{"formula": "Co2 Fe1 Hf3 Pt6", "sg": "#12", "xc": "rev-vdW-DF2", "remark": "doubtful: it includes the strain energy of another functional's geometry", "ΔH_mix relative to HfCoPt2 (P4/mmm) and HfFePt2 (P4/mmm) [meV per atom]": 5.772}